{"compound": "diamond cubic Si", "space_group": "Fd-3m", "system": "Ba on Si's site", "method": "DD-RSH-CAM", "highest stable charge state [e]": 1}
{"compound": "As2Se3", "space_group": "C2/m", "system": "C on Se's site, on the 4i site with 3 As neighbours at a mean 2.64 Å", "method": "r2SCAN+rVV10 with HSE06 band edges", "remark": "a further charge may be stable; this method missed its lab check", "highest stable charge state [e]": 0.00, "lowest charge state that is stable [e]": -4}
{"compound": "a vacancy of Mo beside a vacancy of Te in free-standing monolayer 2H-MoTe2", "method": "dielectric-dependent range-separated hybrid r2SCAN", "most positive stable charge state [e]": 1, "stable charge state, min. [e]": -2}
{"compound": "tetragonal PbTiO3", "space_group": "P4mm", "system": "C on Ti's site", "method": "DD-RSH-CAM", "remark": "a further charge may be stable", "highest stable charge state [e]": 2, "lowest charge state that is stable [e]": -2}
{"compound": "cubic In2O3", "system": "Zn_i", "method": "DFT-HSE06", "remark": "a further charge may be stable; a lower state may be missing; this method missed its lab check", "highest stable charge state [e]": 2, "lowest charge state that is stable [e]": 0.00}
{"compound": "orthorhombic Ta3N5", "system": "H_N, Wyckoff position 8f, coordinated by 3 Ta at 2.01 Å on average", "method": "DFT-HSE06", "remark": "a further charge may be stable", "highest stable charge state [e]": 2, "lowest charge state that is stable [e]": 0.00}
{"compound": "cubic Y2O3", "space_group": "Ia-3", "system": "C_Y, Wyckoff 24d, CN = 6 (O), d_avg = 2.28 Å", "method": "r2SCAN with HSE06 band edges", "remark": "this method missed its lab check", "highest stable charge state [e]": 1}
{"compound": "cubic SrTiO3", "space_group": "Pm-3m", "system": "Cl_i", "method": "DD-RSH-CAM", "remark": "a lower state may be missing; the guest may have taken a host atom's site; this method missed its lab check", "highest stable charge state [e]": 1, "lowest charge state that is stable [e]": -1}